Calculated properties

initially bare Si(100), with buckled dimers (p(2×2)), after adding 13.5 F per nm², one impact of a neutral 5 eV F atom, incident along the normal, aimed at a point 0.1 Å from the highest Si atom, on a line that passes 1.30 Å from F 0.8 Å above the top and 1.50 Å from F 0.6 Å above the top, slab at 0 K, depths below the host's highest atom, negative above it / r2SCAN molecular dynamics (remark: the total energy wasn't well conserved; one trajectory, not a mean) / projectile kinetic energy at 58.6 fs: 0.86 eV / projectile kinetic energy at 84.7 fs: 0.58 eV / projectile kinetic energy at 108.1 fs: 1.21 eV / projectile kinetic energy at 142 fs: 1.33 eV / projectile kinetic energy at 198.2 fs: 0.58 eV / projectile kinetic energy at 223.9 fs: 0.34 eV